Q: What does r2SCAN+U give for K3MoO5 (space group P63mc, No. 186)?
A: The volume is 19.6 Å³/atom.

Q: What does r2SCAN give for Ni6IrZn3Ga2C (space group Pmmm)?
A: The volume is 11.6 Å³/atom.

Q: What does r2SCAN+rVV10 give for Ba7Nb6O21 (space group R-3m, No. 166)?
A: The volume is 14.1 Å³/atom.

Task: estimate the r2SCAN result for Hf13Ge2N12 (space group R-3m, No. 166).
Answer: volume 12.4 Å³/atom